{"compound": "P21/c ZrO2 with 3.12% of the cations replaced by Be, charge-balanced by O vacancies at 1.56% site concentration", "system": "clamped to the polar phase's (001) plane at +2% biaxial strain, in its own lowest orientation, one quasi-random Zr31BeO63 cell", "method": "HSE06 on r²SCAN+rVV10 geometries", "remark": "not checked against measurements", "energy difference from the polar Pca2_1 film, E − E_film(Pca2_1) [meV per formula unit]": -99.7}
{"compound": "freestanding ZrO2 membrane with (-111) faces and 6 cation layers, derived from the monoclinic P21/c polymorph", "system": "with 2 H2O taken up on each face, doped with 1 Si for Zr per 44 Å² cell, dopants in the second cation layer", "method": "LDA on r²SCAN+rVV10 geometries", "remark": "not checked against measurements; sensitive to the arrangement of H", "vacuum-level offset of the doped film minus that of the undoped film (dopant-side face relative to the opposite face) [eV]": -0.56}